{"compound": "Hf2ZrTiO8", "space_group": "I-4", "method": "revPBE", "remark": "doubtful: it includes the strain energy of another functional's geometry", "excess enthalpy over a mechanical mixture of I-42m Hf3TiO8 and I-42m Zr3TiO8 [meV per atom]": -0.835}